Simulation summary

Within AM05, ordered Ga<sub>0.2</sub>Sc<sub>0.8</sub>N (Imm2) (remark: doubtful) is found to have a m<sub>e</sub>* of 0.93 m_e. Within DFT-PBEsol, Sr<sub>2</sub>PtAgN (P4/mmm) (remark: without LO-TO splitting) is found to have a highest Γ-point phonon frequency of 796 1/cm. AgInSn (Ima2) was studied in DFT-r2SCAN (remark: without LO-TO splitting), where its highest Γ-point phonon frequency equals 157 1/cm. Rb<sub>2</sub>ZnCl<sub>4</sub> (I4/mmm) was studied in PET-MAD-S 1.6 (machine-learned potential), where its VRH shear modulus G equals 11.47 GPa, its polycrystalline Young's modulus (Hill) equals 29.57 GPa, its elastic modulus C<sub>11</sub> equals 41.72 GPa, its elastic modulus C<sub>12</sub> equals 9.12 GPa, its elastic modulus C<sub>13</sub> equals 16.25 GPa and its elastic modulus C<sub>33</sub> equals 44.90 GPa. ordered BaCd<sub>2</sub>PSb<sub>0.5</sub>As<sub>0.5</sub> (I4mm) was studied in DFT-HSE06, where its theoretical min. direct gap equals 0.895 eV. BeCd<sub>3</sub>Se<sub>2</sub>Te<sub>2</sub> (Pmm2) was studied in PET-OMat-S+D3(BJ) (machine-learned potential), where its volume equals 28.1 Å³ per atom. ordered Mg<sub>0.5</sub>Hg<sub>0.5</sub>S (Pmn2<sub>1</sub>) was studied in DFT-HSE06, where its D<sub>calc</sub> equals 4.953 g/cm^3, its average distance from each atom to its closest neighbor equals 2.478 angstrom, its a-axis lattice constant equals 4.107 angstrom, its b-axis lattice constant equals 8.155 angstrom, its unit-cell edge length c equals 5.787 angstrom and its mean bond length at the S site for 4-fold coordination equals 2.508 angstrom. Within PBEsol+D3, Al<sub>3</sub>PAs<sub>2</sub> (Cmc2<sub>1</sub>) (remark: doubtful) is found to have a m<sub>e</sub>* of 0.30 m_e. ZrMoNbN<sub>3</sub> (P3m1) was studied in HSE12s, where its theoretical bandgap equals 0.00 eV. Na<sub>2</sub>AgAsSe<sub>4</sub> (I-4) was studied in BEEF-vdW, where its enthalpy of formation equals -0.49 eV per atom. ZrRhP (F-43m) was studied in GW (G₀W₀@HSE06), where its theoretical bandgap equals 2.03 eV. Within DFT-r2SCAN, LuAlO<sub>3</sub> (P2<sub>1</sub>/m) is found to have a volume of 12.7 Å³ per atom. CdGe<sub>2</sub>O<sub>2</sub>Br<sub>2</sub> (C2/m) was studied in HLE17, where its m<sub>e</sub>* equals 0.60 m_e. Within DFT-PBEsol, Si3GeO8 (C2) is found to have a v<sub>t</sub> (polycrystal) of 3.524 km s⁻¹ and a θ<sub>D</sub> from elastic constants of 458.9 K. Mg2CdZn2Te5 (Imm2) was studied in DFT-PBEsol, where its enthalpy of formation equals -0.55 eV per atom. Within rev-vdW-DF2, Hf<sub>3</sub>S<sub>2</sub>Se<sub>2</sub>Te<sub>2</sub> (C2/m) is found to have an enthalpy of formation of -1.31 eV per atom. ScYS3 (R3c) was studied in PET-OMat-S (machine-learned potential), where its bulk modulus B equals 73 GPa. Within DFT-PBEsol, Au<sub>2</sub>PdIn (I-4m2) is found to have an electronic DOS in a window of about ±0.2 eV centered on the Fermi energy of 0.388 states/eV per atom, a VRH shear modulus G of 27.62 GPa, a polycrystalline Young's modulus (Hill) of 78.21 GPa, an elastic modulus C<sub>11</sub> of 176.4 GPa, an elastic modulus C<sub>12</sub> of 147.2 GPa and an elastic modulus C<sub>13</sub> of 143.1 GPa. Within HSE06+D3, LuHAt2 (P63/mmc) (at 1 GPa) (remark: without LO-TO splitting) is found to have a highest Γ-point phonon frequency of 878 1/cm. Within HSE06+BSE, SrZrGe<sub>2</sub>O<sub>7</sub> (C2) is found to have a 589 nm refractive index with excitonic contributions included of 1.968. Within HISS, GeS<sub>2</sub> (P3<sub>1</sub>21) (-1.5% isotropic strain within the (0001) plane) (remark: without LO-TO splitting) is found to have a highest Γ-point phonon frequency of 445 1/cm. Within DFT-PBEsol, AsNO (I2<sub>1</sub>2<sub>1</sub>2<sub>1</sub>) is found to have a theoretical bandgap of 2.06 eV. W<sub>3</sub>SnSe<sub>4</sub>Te<sub>4</sub> (Pmm2) was studied in HSEsol, where its theoretical bandgap equals 0.00 eV. GaAl<sub>2</sub>N<sub>3</sub> (P-3m1) (+2% strain applied along the [11-20] axis) was studied in MACE-MPA-0 (machine-learned potential), where its volume equals 8.9 Å³ per atom. ZnGaSnBi<sub>3</sub> (C2) was studied in DFT-HSE06, where its volume equals 34.0 Å³ per atom. Within rVV10, NiPtAl<sub>2</sub> (P4/mmm) (-0.8% strain applied along the [001] axis) is found to have an electronic DOS in a window of about ±0.2 eV centered on the Fermi energy of 0.427 states/eV per atom, a ⟨v<sub>F</sub>⟩ of 6.567 10⁵ m/s, a ΔE vs. the undeformed cell of 0.216 meV atom⁻¹ and a uniaxial stress (+ tensile, − compressive) of -0.557 GPa. Within DFT-r2SCAN, In2SSeTe (Cm) (remark: without LO-TO splitting) is found to have a highest Γ-point phonon frequency of 289 1/cm. Au5Ge (P-1) was studied in rMS-RPBEl, where its theoretical bandgap equals 0.00 eV. alpha-Ta2C (P-3m1) was studied in DFT-PBEsol (remark: doubtful), where its ⟨v<sub>F</sub>⟩ equals 4.086 10⁵ m/s. As measured, unstrained CuInS2 (I-42d) has a band gap of 1.55 eV (bulk). Within evGW0@r²SCAN, roquesite (CuInS<sub>2</sub>) (+2% isotropic strain within the (001) plane) is found to have a theoretical bandgap of 0.46 eV. Within DFT-HSE06, CaMg<sub>2</sub>Ga<sub>2</sub>N<sub>4</sub> (Cm) is found to have a theoretical bandgap of 2.86 eV. Within DFT-HSE06, V3Al (Pm-3n) is found to have an enthalpy of formation of -0.20 eV per atom.